DFT results

When LaYAl₂O₆ (I-42m, #121) (+1.5% biaxial strain parallel to (001)) is calculated with PBE, the lattice constant a is 5.397 Å, the lattice constant c is 7.519 Å, the density is 5.728 g/cm³, the mean distance to the nearest neighbour is 2.015 Å, the shortest distance from Y to its first shell of neighbours is 2.350 Å and the longest distance from Y to its first shell of neighbours is 2.350 Å.